Calculated properties

RPBE run on niobium indium carbide MAX phase, (0001) surface finished: N adsorption energy (RPBE) = -2.26 eV
r2SCAN+rVV10 run on 2H-NbSe2 in P63/mmc finished: energy per unit area required to peel a layer from the bulk = 22.58 meV/Å^2
HSE06 hybrid DFT run on C2La2Te in No. 15 finished: calculated VBM–CBM gap = 0.00 eV
r2SCAN meta-GGA run on Ag2Ga2Se3Te in No. 5, (11-1) surface finished: surface energy = 0.32 J/m²
r2SCAN meta-GGA run on B4TiW3 in No. 38 finished: average volume per atom = 10.3 Å3/atom
r2SCAN meta-GGA run on Cd2Li3O6Sb in No. 12 finished: ρ = 5.73 g/cm^3, decomposition energy (negative if stable) = 26 meV per atom, crystal binding energy relative to isolated atoms = 3.95 eV per atom
RPBE run on BeZnGe2As4 in I-42m, (102) surface finished: RPBE adsorption energy of CO = -0.58 eV
RPBE run on B2Ni5 in No. 15, (20-1) surface, no spin finished: surface energy = 2.09 J/m²
r2SCAN+rVV10 run on Sr8As5Br in I-4 finished: ρ = 4.55 g/cm^3, decomposition energy (negative if stable) = -22 meV per atom, crystal binding energy relative to isolated atoms = 3.83 eV per atom
r2SCAN+rVV10 run on Ba6Mn5O16 in No. 64 finished: maximum atomic magnetic moment μ_max = 2.38 μ_B, Js = 0.00 T, energy of the lowest non-ferromagnetic order relative to the ferromagnetic state = -80 meV per magnetic atom
r2SCAN meta-GGA run on Al2Ca6O in No. 12 finished: ρ = 2.14 g/cm^3, decomposition energy (negative if stable) = 52 meV per atom, crystal binding energy relative to isolated atoms = 3.31 eV per atom, electronic density of states at the Fermi level N(EF) = 0.37 per eV per atom
r2SCAN meta-GGA run on B2 RhY in No. 221, dilute Cr impurity finished: solution energy of Cr on the Y site = 0.84 eV, enthalpy of solution of Cr substituting for Y at the solubility limit = 0.84 eV, volume change per Cr atom substituting for Y = -11.8 Å³, binding energy between a vacancy and substitutional chromium on the yttrium site = 0.15 eV
r2SCAN meta-GGA run on Cu63V in No. 225, no spin finished: ΔEf = 0.02 eV per atom
r2SCAN meta-GGA run on Mg4Zr in I4/mmm finished: ΔEf = 0.00 eV per atom
r2SCANh run on Ge2TeSe in R-3m finished: average volume per atom = 24.3 Å3/atom
r2SCAN+rVV10 run on Ca2SSe in No. 166, (10-14) surface finished: ionization potential = 4.96 eV
RPBE run on Nb5Os in No. 65 finished: N adsorption energy (RPBE) = -1.83 eV
r2SCAN meta-GGA run on Nb5Te in No. 65 finished: ρ = 8.86 g/cm^3, decomposition energy (negative if stable) = 75 meV per atom, crystal binding energy relative to isolated atoms = 5.84 eV per atom, electronic density of states at the Fermi level N(EF) = 0.62 per eV per atom
r2SCAN meta-GGA run on CuGdZn2 in No. 62, (001) surface (remark: on (001), C next to Gd, H to Cu and Gd) finished: dissociative adsorption barrier of gas-phase CH4 (r2SCAN) = 0.706 eV, energy barrier for CH4 dissociation from the molecularly adsorbed state (r²SCAN) = 0.94 eV, r2SCAN saddle-point energy for CH4 dissociation = 0.71 eV, adsorption energy ΔE_ads of CH4 dissociated into neighboring fragments, calculated with r2SCAN = -0.09 eV
r2SCAN meta-GGA run on Cd2GeO4 in Pnma, (310) surface finished: surface energy = 0.72 J/m²
HSE06 hybrid DFT run on cubic perovskite barium metasilicate in No. 221 finished: calculated minimum direct energy gap = 3.26 eV
HSE06 hybrid DFT run on InMg2N4P in No. 7 finished: calculated VBM–CBM gap = 3.55 eV
r2SCAN+U+rVV10 run on strontium copper tellurate in No. 87 finished: ΔEf = -2.14 eV per atom
the study of a defect (r2SCAN+rVV10, against HSE06's band edges) run on Al2BiP in No. 122, silver atom occupying an aluminum lattice site (Ag_{Al}) finished: E_form (mid-gap Fermi level, growth conditions favoring the defect) = 1.89 eV